hydroxylated (001) surface of anatase TiO2, bearing 4.7 terminal OH groups per square nanometre, reaction O-H* + O-TiCl3* → (O)2TiCl2* + HCl (later ligand exchange; following O-H* + TiCl4 → O-TiCl3* + HCl; the grafted Ti is bonded to one O and one OH of the surface), in-plane supercell area 1.28 nm² | transition-state theory on rev-vdW-DF2//r²SCAN+rVV10 (remark: r2SCAN+rVV10 missed its lab check on barriers) | log10 of the rate constant of crossing the barrier in s⁻¹ (100 °C): 9.6 | log10 of the rate constant of crossing the barrier in s⁻¹ (200 °C): 10.3 | log10 of the rate constant of crossing the barrier in s⁻¹ (300 °C): 10.8 | log10 of the rate constant of crossing the barrier in s⁻¹ (400 °C): 11.1
otherwise H-covered Si(110), reaction SiH2Cl2(g) → SiH2Cl* + Cl* (dissociative adsorption) at two bonded surface atoms (bare Si and bare Si), 1.25 nm² cell | r²SCAN+rVV10 (remark: this method missed its lab check on barriers) | activation barrier (from the adsorbed state): 0.05 eV | transition-state energy (relative to the separated reactants): -0.34 eV | reverse barrier: 1.94 eV | overall barrier (largest rise from any state to a later one): 0.05 eV